Computed values

Within ωB97X-D3(BJ), gaseous Sn(SiH3)4⁻ (doublet, anion of: tetrakis(silyl)tin) is found to have a minimum center–ligand bond length r(Sn–Si) of 2.560 Å, a longest center-to-ligand Sn–Si distance of 2.695 Å, a minimum Si-Sn-Si angle of 94 degrees and a largest angle subtended at Sn by two Si atoms of 164 degrees.